DFT results

We ran SevenNet-l3i5 (machine-learned potential) on TaNbPt (Fmmm) (remark: doubtful: it relaxed to a cell whose proportions differ from the given one's by over 8%) and found that its energy of formation is -0.4 eV per atom. When monoclinic Y2Cr2C3 (C2/m, monoclinic) is calculated with GGA-PBEsol, the energy of formation is -0.4 eV per atom. When monoclinic HfZrSTeSe2 (Pm, monoclinic) is calculated with r2SCAN+D3(BJ), the energy of formation is -1.5 eV per atom. We ran r2SCAN+SOC on Ba4Al (I4/m) and found that its energy of formation is -0.1 eV per atom. When monoclinic PtSeS (P2/m, monoclinic) (P2/m ordering, 67% unlike pairs) is calculated with r2SCAN+D3(BJ), the energy of formation is -0.5 eV per atom. When orthorhombic Mg3STe2 (Imm2, orthorhombic) is calculated with GGA-PBEsol, the energy of formation is -1.0 eV per atom. When RuAgCu2 (P2/m) is calculated with MACE-MPA-0 (machine-learned potential), the energy of formation is 0.3 eV per atom. When monoclinic SrRu2GeAs (Cm, monoclinic) is calculated with LDA (remark: doubtful: it includes the strain energy of another functional's geometry), the energy of formation is -0.6 eV per atom. When Ba2PbAl (R3m) is calculated with r²SCAN, the energy of formation is -0.4 eV per atom. When Sr2SnTe3 (P-3m1) is calculated with HSE, the energy of formation is -1.4 eV per atom. We ran PET-MAD-S 1.6 (machine-learned potential) on TlVN2 (Fd-3m) and found that its energy of formation is -0.5 eV per atom. When rhombohedral CaPt4In2Sn (R-3m, rhombohedral) is calculated with PET-OMat-S (machine-learned potential) (remark: doubtful: it relaxed to a cell whose proportions differ from the given one's by over 8%), the energy of formation is -0.5 eV per atom. We ran LDA on monoclinic C12H8AgN5Se3 (C2, monoclinic) (remark: doubtful: it includes the strain energy of another functional's geometry) and found that its energy of formation is 0.2 eV per atom. When tetragonal BeAg2VSe4 (I-4, tetragonal) is calculated with GGA-PBEsol, the energy of formation is -0.4 eV per atom. We ran r²SCAN on orthorhombic RuPt4NiAl4 (Amm2, orthorhombic) and found that its energy of formation is -0.6 eV per atom. When triclinic PdAs2F12 (P-1, triclinic) is calculated with r2SCAN+rVV10, the energy of formation is -2.1 eV per atom.